GGA-PBEsol predicts that cubic CdSc2O4 in Fd-3m, #227 has a computed band gap of 2.7 eV.

GW (G0W0@PBE) predicts that WMo3S6Se2 in Pm (+1% uniaxial strain along [010]) has a computed Eg^dir of 1.903 eV.

GFN1-xTB (tight binding) predicts that tetragonal InGa2As3 in I-4m2, #119 ((001) plane strained biaxially by +0.8%) has a strain energy of 0.716 meV per atom and a ⟨σ∥⟩ (tension positive) of 0.572 GPa.

MACE-MPA-0 (machine-learned potential) predicts that cubic antiperovskite Ca3SnO has a bulk modulus of 61 GPa.

vdW-DF2 gives Na2PbO2 in C2/c a ΔHf of -1.4 eV per atom.

GGA-PBE gives tetragonal Cu2MnSnTe4 in I-42m, #121 a net magnetic moment μ of 0.6 Bohr magnetons per atom.

GGA-PBE predicts that trigonal YLuO3 in P3m1, #156 has a hole effective mass mh* harmonically averaged over directions of 0.899 mₑ.

DFT-LDA predicts that monoclinic ordered LiTa0.5Nb0.5O3 in C2, #5 (uniaxially strained by +2% along [010]) has a computed Eg^dir of 3.801 eV.

GGA-PBE predicts that trigonal TaNbN in P3m1, #156 (uniaxially strained by -1% along [0001]) has an average DOS within approximately ±0.2 eV of the Fermi level of 0.388 states/eV per atom, a mean magnitude of the group velocity on the Fermi surface of 6.297 10⁵ m/s, a strain energy of 1.343 meV per atom and a uniaxial normal stress (compression negative) of -2.943 GPa.

GGA-PBE predicts that orthorhombic Cs2Se in Fdd2, #43 has a computed Eg^dir of 2.073 eV.

DFT-LDA gives rhombohedral Zn6AlSb in R-3m, #166 an average DOS within approximately ±0.2 eV of the Fermi level of 0.355 states/eV per atom.

PET-MAD-S 1.6 (machine-learned potential) predicts that monoclinic ordered Hg0.125Zn0.875Se0.5S0.5 in Pm, #6 ((001) plane strained biaxially by +2%) has a volume per atom of 23 Å3/atom.

PBE+U+D3(BJ) gives Cu2CdSnO4 in C2/m (+1.5% biaxial strain in the (001) plane) a volume per atom of 15 Å3/atom.

MACE-MPA-0 (machine-learned potential) gives monoclinic ordered Ta0.2Nb0.8As in C2/m, #12 a volume per atom of 18 Å3/atom.

r²SCAN gives SD-Li2PNO2 ((010) plane strained biaxially by +1%) (remark: doubtful) a hole effective mass mh* harmonically averaged over directions of 5.226 mₑ.

MACE-MPA-0 (machine-learned potential) gives monoclinic Si3Se2O4 in C2, #5 an isotropic shear modulus μ (Hill approximation) of 29.76 GPa, a VRH Young's modulus of 78.07 GPa, a Poisson's ratio νH in the Hill approximation of 0.312, a polycrystalline longitudinal sound velocity of 5.915 km s⁻¹, a polycrystalline shear wave velocity of 3.093 km s⁻¹ and a Debye temperature (elastic) of 391.9 K.